Simulation summary

MgZnO2 in R-3m, +3.6% shear strain between [0001] and [11-20] by HSE06+BSE => refractive index n at 589 nm with electron-hole interaction 2.023
hexagonal ditantalum silicide in P6₃/mmc by r2SCAN => mass density 13.40 g/cm3, avg. NN distance r_NN 2.650 Å, lattice constant a 4.556 Å, c-axis lattice parameter 5.377 Å, mean distance between the Ta site and its first-shell neighbors 2.873 Å [lab value: Ta2Si (C16, I4/mcm): density = 13.5 g/cm³ (calculated from lattice constants)]